Calculated properties

r2SCAN+rVV10 predicts that wurtzite Al0.75Sc0.25N doped with 4.17% Y on the cation sites (fully relaxed, one Al34Sc12Y2N48 SQS, uniform switching through the layered hexagonal (P6_3/mmc) structure) has a volume per cation site (at the transition state) of 21.89 Å³, a c/a ratio (at the transition state) of 1.274 and a computed band gap (at the transition state) of 2.16 eV.

HSE06-D3//r2SCAN+rVV10 predicts that TaCl5 precursor or reactant on an unpassivated α-Al2O3(0001) surface (adsorbed as the whole molecule, 0.73 per square nanometre) (remark: not checked against measurements) has an adsorption energy (negative if bound) of -3.32 eV.

rev-vdW-DF2 predicts that a vacancy of Zr in free-standing monolayer ZrNCl (β) (remark: not checked against measurements) has a formation energy when neutral (from hcp Zr) of 10.00 eV.

r2SCAN ΔSCF predicts that a complex of a Mg atom occupying a Ga lattice site and a N monovacancy (Mg_Ga–V_N) in GaN (charge 0, atom: Ga with 3 N at 1.95 Å, 1.9 Å from the defect) (remark: such values missed their lab check, which had only other elements) has a core-level Ga 2p binding-energy shift (relative to the perfect crystal) of 0.23 eV, an initial-state part of the Ga 2p shift (relative to the perfect crystal) of 0.59 eV and a final-state (screening) part of the Ga 2p shift (relative to the perfect crystal) of -0.36 eV.